DFT results

| formula | symmetry | case | theory | remark | result |
|---|---|---|---|---|---|
| beta-SiC | - | interstitial carbon, 3C polytype, charge 0, spin 1, about D2d symmetry, nucleus: Si with 4 C at 1.78 to 1.89 Å, 1.78 Å from the atom with the most spin, mean of 4 alike | PBEsol on HSE06 geometries | not a gapped ground state in this method | net unpaired spin inside the atomic Voronoi polyhedron 0.052 electrons |
| baddeleyite-type HfO2 | - | fluorine–fluorine complex (F_O–F_O), charge -1, spin 1/2, on the O site with 3 Hf at a mean 2.08 Å and the O site with 3 Hf at a mean 2.08 Å, about C1 symmetry, nucleus: Hf with 7 O at 2.07 to 2.24 Å, 3.34 Å from the atom with the most spin | hybrid DFT (HSE06) | - | net unpaired spin inside the atomic Voronoi polyhedron 0.051 electrons; local s-channel spin population (PAW-sphere projection) 0.001 electrons; p-orbital spin population in the atom's PAW sphere 0.001 electrons; N_d↑ − N_d↓ in the atom's PAW sphere 0.046 electrons |
| Si | - | iron–gallium complex (Fe_i–Ga_Si), charge +1, spin 2, about Cs symmetry, nucleus: Si with 4 Si at 2.35 to 2.42 Å and 1 Fe at 2.46 Å, 2.46 Å from the atom with the most spin, mean of 2 alike | DD-PBE0 on HSE06 geometries | - | net unpaired spin inside the atomic Voronoi polyhedron 0.062 electrons |
| beta-Si3N4 | P6_3/m | carbon–boron complex (C_Si–B_Si), charge 0, spin 1/2, about C1 symmetry, nucleus: Si with 4 N at 1.72 to 1.73 Å, 1.72 Å from the atom with the most spin, the lower in isotropic coupling's size of 2 such | DD-PBE0 on HSE06 geometries | - | net unpaired spin inside the atomic Voronoi polyhedron 0.011 electrons |